Compound & Symmetry & Method & r2SCAN Eg w/ SOC [eV] & measured \\
\hline
orthorhombic silicon diselenide & - & r²SCAN + spin-orbit coupling & 2.05 & SiSe2 (phase not stated): band gap = 2.4 eV \\
Ni₂SrS₃ & P4₁2₁2, #92 & r²SCAN + spin-orbit coupling & 0.64 & - \\
CsNaPtP2 & Cmcm & r²SCAN + spin-orbit coupling & 0.56 & - \\
ScTeI & Pmmn & r²SCAN + spin-orbit coupling & 0.75 & - \\
Na₆Si₂S₇ & C2/c, #15 & r²SCAN + spin-orbit coupling & 3.78 & - \\
ordered CuI₀.₅Br₀.₅ & I4̄2d, #122 & r²SCAN + spin-orbit coupling & 1.26 & - \\
C₁₅H₁₁NO₄ & P1̄, #2 & r²SCAN + spin-orbit coupling & 2.90 & - \\
SrGa2GeO6 & C2/c & r²SCAN + spin-orbit coupling & 3.13 & - \\